{"compound": "CsLi2(SH)3", "space_group": "P21/m", "method": "DFT-r2SCAN", "nearest neighbours (H–S) [Å]": 1.34, "nearest neighbours (Li–S) [Å]": 2.42, "nearest neighbours (Cs–S) [Å]": 3.57}
{"compound": "Sn8Te4Se3S", "space_group": "R-3m", "method": "r2SCAN+rVV10", "nearest neighbours (Sn–S) [Å]": 2.95, "nearest neighbours (Sn–Se) [Å]": 3.00, "nearest neighbours (Sn–Te) [Å]": 3.13}
{"compound": "Sc3Pd4P4", "space_group": "Immm, orthorhombic", "method": "DFT-r2SCAN", "nearest neighbours (Pd–P) [Å]": 2.33, "nearest neighbours (Sc–P) [Å]": 2.81}
{"compound": "CrCoZn2", "space_group": "P4mm, tetragonal", "method": "DFT-r2SCAN", "nearest neighbours (Co–Zn) [Å]": 2.49, "nearest neighbours (Cr–Co) [Å]": 2.49, "nearest neighbours (Zn–Zn) [Å]": 2.66}
{"compound": "YCu2GaAl", "space_group": "Imm2, orthorhombic", "method": "DFT-r2SCAN", "nearest neighbours (Cu–Ga) [Å]": 2.36, "nearest neighbours (Cu–Al) [Å]": 2.42, "nearest neighbours (Cu–Cu) [Å]": 2.48, "nearest neighbours (Y–Ga) [Å]": 3.07}
{"compound": "ordered K1.5Na0.5CeO3", "space_group": "C2/m, monoclinic", "method": "DFT-r2SCAN", "nearest neighbours (Ce–O) [Å]": 2.28, "nearest neighbours (Na–O) [Å]": 2.53, "nearest neighbours (K–O) [Å]": 2.65}
{"compound": "Li8ThO6", "space_group": "R-3, rhombohedral", "method": "DFT-r2SCAN", "nearest neighbours (Li–O) [Å]": 1.89, "nearest neighbours (Th–O) [Å]": 2.32}
{"compound": "Ti3Pt5", "space_group": "Ibam, orthorhombic", "method": "DFT-r2SCAN", "nearest neighbours (Ti–Pt) [Å]": 2.61}
{"compound": "Ba2Au5Ga3", "space_group": "Ibam, orthorhombic", "method": "DFT-r2SCAN", "nearest neighbours (Au–Ga) [Å]": 2.60, "nearest neighbours (Ba–Au) [Å]": 3.41}
{"compound": "Zr3Ti2Zn", "space_group": "P4/mmm, tetragonal", "method": "DFT-r2SCAN", "nearest neighbours (Zr–Zn) [Å]": 2.92, "nearest neighbours (Zr–Ti) [Å]": 2.98}
{"compound": "Rb2Cu2AuBr6", "space_group": "C2/m", "method": "r2SCAN+rVV10", "nearest neighbours (Cu–Br) [Å]": 2.32, "nearest neighbours (Au–Br) [Å]": 2.60, "nearest neighbours (Rb–Br) [Å]": 3.41}
{"compound": "Mg3PdZn2", "space_group": "P4/mmm, tetragonal", "method": "DFT-r2SCAN", "nearest neighbours (Mg–Pd) [Å]": 2.73, "nearest neighbours (Mg–Zn) [Å]": 2.80}
{"compound": "Y13Mg2", "space_group": "P-1, triclinic", "method": "DFT-r2SCAN", "nearest neighbours (Y–Mg) [Å]": 3.23, "nearest neighbours (Y–Y) [Å]": 3.39}
{"compound": "PbPtH2F8", "space_group": "C2/m, monoclinic", "method": "r2SCAN+rVV10", "nearest neighbours (H–F) [Å]": 1.00, "nearest neighbours (Pt–F) [Å]": 1.94, "nearest neighbours (Pb–F) [Å]": 2.47}
{"compound": "CsRb2SbCl6", "space_group": "R3, rhombohedral", "method": "r2SCAN+rVV10", "nearest neighbours (Sb–Cl) [Å]": 2.61, "nearest neighbours (Rb–Cl) [Å]": 3.24, "nearest neighbours (Cs–Cl) [Å]": 3.32}
{"compound": "Ba3Mg2Sn9", "space_group": "Immm", "method": "DFT-r2SCAN", "nearest neighbours (Sn–Sn) [Å]": 2.93, "nearest neighbours (Mg–Sn) [Å]": 3.01, "nearest neighbours (Ba–Sn) [Å]": 3.46}
{"compound": "BaV(SO4)2", "space_group": "R-3", "method": "r2SCAN+U", "nearest neighbours (S–O) [Å]": 1.48, "nearest neighbours (V–O) [Å]": 2.15, "nearest neighbours (Ba–O) [Å]": 2.89}
{"compound": "NaRe2O2Cl6", "space_group": "Immm", "method": "r2SCAN+rVV10", "nearest neighbours (Re–O) [Å]": 1.85, "nearest neighbours (Re–Cl) [Å]": 2.37, "nearest neighbours (Na–Cl) [Å]": 2.97}
{"compound": "Fe2MnSb", "space_group": "Fm-3m, cubic", "method": "DFT-r2SCAN", "nearest neighbours (Fe–Mn) [Å]": 2.63, "nearest neighbours (Fe–Sb) [Å]": 2.63}
{"compound": "ZnSbAsO6", "space_group": "P-31c, trigonal", "method": "DFT-r2SCAN", "nearest neighbours (As–O) [Å]": 1.84, "nearest neighbours (Sb–O) [Å]": 1.98, "nearest neighbours (Zn–O) [Å]": 2.16}
{"compound": "Ti2Cr2AlC3 MAX phase", "method": "DFT-r2SCAN", "nearest neighbours (Cr–C) [Å]": 1.99, "nearest neighbours (Ti–C) [Å]": 2.12, "nearest neighbours (Cr–Al) [Å]": 2.74}
{"compound": "UBrCl2", "space_group": "Cmcm", "method": "r2SCAN+rVV10", "nearest neighbours (U–Cl) [Å]": 2.89, "nearest neighbours (U–Br) [Å]": 3.02}
{"compound": "Ca2Cu3Si", "space_group": "P6_3/mmc, hexagonal", "method": "DFT-r2SCAN", "nearest neighbours (Cu–Si) [Å]": 2.56, "nearest neighbours (Ca–Cu) [Å]": 2.98}
{"compound": "Nb12RhPt3", "space_group": "Pmmm, orthorhombic", "method": "DFT-r2SCAN", "nearest neighbours (Nb–Nb) [Å]": 2.57, "nearest neighbours (Nb–Rh) [Å]": 2.87, "nearest neighbours (Nb–Pt) [Å]": 2.88}
{"compound": "NaCd2OsO6", "space_group": "P2_1/c, monoclinic", "method": "DFT-r2SCAN", "nearest neighbours (Os–O) [Å]": 1.84, "nearest neighbours (Cd–O) [Å]": 2.21, "nearest neighbours (Na–O) [Å]": 2.26}
{"compound": "Ba6RhP2Br3", "space_group": "C2/m, monoclinic", "method": "r2SCAN+rVV10", "nearest neighbours (Ba–Rh) [Å]": 3.07, "nearest neighbours (Ba–P) [Å]": 3.16, "nearest neighbours (Ba–Br) [Å]": 3.46}
{"compound": "La5Ir6In11", "space_group": "Cmmm, orthorhombic", "method": "DFT-r2SCAN", "nearest neighbours (Ir–Ir) [Å]": 2.64, "nearest neighbours (Ir–In) [Å]": 2.70, "nearest neighbours (La–Ir) [Å]": 2.87, "nearest neighbours (La–In) [Å]": 3.31}
{"compound": "CsK2PuBr6", "space_group": "P2_1/c, monoclinic", "method": "r2SCAN+U", "nearest neighbours (Pu–Br) [Å]": 2.86, "nearest neighbours (K–Br) [Å]": 3.30, "nearest neighbours (Cs–Br) [Å]": 3.50}
{"compound": "C11H11N3O4", "space_group": "P-1, triclinic", "method": "r2SCAN+rVV10", "nearest neighbours (H–O) [Å]": 0.98, "nearest neighbours (H–N) [Å]": 1.01, "nearest neighbours (C–H) [Å]": 1.08, "nearest neighbours (C–O) [Å]": 1.24, "nearest neighbours (C–N) [Å]": 1.33}
{"compound": "La2Pd15Au2", "space_group": "R-3m", "method": "DFT-r2SCAN", "nearest neighbours (Pd–Pd) [Å]": 2.63, "nearest neighbours (Au–Au) [Å]": 2.75, "nearest neighbours (La–Pd) [Å]": 3.20}
{"compound": "Rb5Zr2F13", "space_group": "C2/m", "method": "DFT-r2SCAN", "nearest neighbours (Zr–F) [Å]": 2.05, "nearest neighbours (Rb–F) [Å]": 2.70}
{"compound": "ordered Na1.5Li0.5CO3", "space_group": "C2/m, monoclinic", "method": "DFT-r2SCAN", "nearest neighbours (C–O) [Å]": 1.29, "nearest neighbours (Li–O) [Å]": 2.12, "nearest neighbours (Na–O) [Å]": 2.29}